First-principles data

[MACE-MPA-0 (machine-learned potential)] Ag₅Ca₂Zn₅ (space group Pmmm), Y substitutional on Ca (Y_Ca) (next to 10 Ag and 8 Zn), 1 in 4: energy of substitution = 0.0 eV
[HSE12s] Hf5ZrN6 (space group Cm): DOS within ~0.4 eV of EF = 0.200 states/eV per atom
[PET-OMat-S (machine-learned potential)] FeMo₂Ta₃ (space group P4/mmm): cell volume per atom = 16 Å3/atom
[BEEF-vdW] INU (space group P4/nmm), two-dimensional structure, 2 layers: max. atomic spin moment ms = 2.004 μB
[SevenNet-0 (machine-learned potential)] BiGe₅La₈ (space group I-4), neutral missing Ge atom (v_Ge) (site 1 of 2), 28-atom cell, from the pure elements: formation energy = 2.2 eV
[hybrid DFT (HSE06)] LaO₆RuSb(11-20) slab (space group P312), 10.5 Å film: average nearest-neighbor distance = 1.942 Å, height difference between the highest and lowest nuclei in the film = 9.679 Å, closest atom–atom distance = 1.714 Å
[DFT (LDA)] Pb₂SSnTe₂ (space group P-3m1) (remark: doubtful: the gap is so narrow that the bands may be inverted): directional harmonic mean hole mass ⟨1/mh*⟩⁻¹ = 0.091 m0
[PBEsol+SOC] AlGdO₃ perovskite (space group Pnma): total magnetic moment per atom = 1.4 Bohr magnetons per atom
[DFT (r2SCAN)] AlGeNi(110) slab (space group F-43m), 9.9 Å film: work function φ = 4.7 eV
[DFT-PBEsol] MnTiVS4 (space group Cm), (010) surface, 8.1 Å film (remark: doubtful): total magnetic moment per atom = 0.4 Bohr magnetons per atom
[DFT (LDA)] As₃P₂SbSc₆ (space group P-1), Te substitutional on As (Te_As) (site 1 of 2), 1 in 9 (remark: doubtful: it includes the strain energy of another functional's geometry): energy of substitution = 0.4 eV
[DFT-PBEsol] Ta3PbS6 (space group P63/mcm), Nb substituting for Ta (site 1 of 2), 1 in 12: DOS within ~0.4 eV of EF = 0.310 states/eV per atom
[DFT-PBEsol] GeMnPt(11-20) slab (space group P-6m2), 4.2 Å film: DOS within ~0.2 eV of EF = 0.666 states/eV per atom, spin polarization P close to the Fermi level = -35.57 %, max. atomic spin moment ms = 3.814 μB
[DFT (r2SCAN)] LiLuNiGe (space group F-43m), neutral Lu vacancy, 32-atom cell: mean outward relaxation of the nearest neighbours around the defect = -0.471 Å, largest displacement magnitude among host-lattice atoms = 0.989 Å
[DFT (r2SCAN)] B₂O₆PbZr (space group R-3), neutral native B interstitial (Bᵢ), 30-atom cell, from the pure elements: formation energy = 3.7 eV
[optPBE-vdW] GePd₃Si₂Ti₃ (space group Imm2): strong optical absorption onset E_onset at 10 μm⁻¹ = 1.475 eV, optical reflectance for 589 nm light = 63.59 %, n at 589 nm = 4.200, imaginary refractive index (589 nm) = 4.370, n at 193 nm = 1.001, imaginary refractive index (193 nm) = 2.484
[DFT (r2SCAN)] AuGa2 (space group Fm-3m), (111) surface, 3.5 Å film: average nearest-neighbor distance = 2.557 Å, height difference between the highest and lowest nuclei in the film = 1.155 Å, closest atom–atom distance = 2.557 Å
[hybrid DFT (HSE06)] CoF₆Ir (space group R-3), Sb substitutional on Co (Sb_Co), 1 in 4 (remark: doubtful: it includes the strain energy of another functional's geometry): energy of substitution = 1.5 eV
[DFT (r2SCAN)] Ba2CuO2F2 (space group I4/mmm), neutral O vacancy, 35-atom cell: mean outward relaxation of the nearest neighbours around the defect = -0.036 Å, largest displacement magnitude among host-lattice atoms = 0.186 Å
[DFT-PBEsol] CsAc2F7 (space group Cmmm): cell volume per atom = 23 Å3/atom
[hybrid DFT (HSE06)] Ga₂MgSrZn (space group I-4m2), Ge substitutional on Ga (Ge_Ga), 1 in 10: energy of substitution = -0.4 eV
[DFT (r2SCAN)] AgBa₂Zn₇ (space group P-4m2), Au substitutional on Zn (Au_Zn) (site 3 of 5), 1 in 28 (remark: doubtful: the k-mesh, or the interpolation on it, may be too coarse): cell parameter a = 4.597 Å, c-axis length = 10.53 Å
[DFT (LDA)] VAl12 (space group Im-3), (001) surface, 7.5 Å film: total magnetic moment per atom = 0.1 Bohr magnetons per atom
[r2SCAN+SOC] Ba2Nb5O9 (space group P4/mmm), Sc substituting for Ba, 1 in 4: DOS within ~0.4 eV of EF = 0.206 states/eV per atom
[HSE03] AuBa₂Sr₆(111) slab (space group Fm-3m), 21.1 Å film: computed energy gap = 0.0 eV
[DFT (r2SCAN)] ordered Ta₀.₅Nb₀.₅C (space group R-3m), neutral Ta antisite on the Nb site (Ta_Nb), 32-atom cell: DOS within ~0.4 eV of EF = 0.326 states/eV per atom
[hybrid DFT (HSE06)] La₈Sb₅Te (space group I-4), Pb substitutional on Sb (Pb_Sb) (site 2 of 2), 1 in 10: energy of substitution = 1.3 eV
[DFT (r2SCAN)] ordered PbSnSe₁.₅Te₀.₅ (space group Pmmm), Ga substitutional on Sn (Ga_Sn), 1 in 8 (remark: doubtful): energy of substitution = 0.4 eV
[r2SCAN+SOC] In₂TaTi₃(110) slab (space group P4/mmm), 4.6 Å film: work function φ = 4.2 eV
[hybrid DFT (HSE06)] C₃Nb₅Ta (space group R3), neutral missing Nb atom (v_Nb) (site 3 of 3), 36-atom cell, from the pure elements (remark: doubtful: it includes the strain energy of another functional's geometry): formation energy = 5.8 eV
[hybrid DFT (HSE06)] MgRh₂Si(110) slab (space group Fm-3m), 4.2 Å film: computed energy gap = 0.0 eV
[DFT-PBEsol] B₂BaIr₂ (space group I4/mmm), neutral missing B atom (v_B), 25-atom cell, from the pure elements: formation energy = 2.1 eV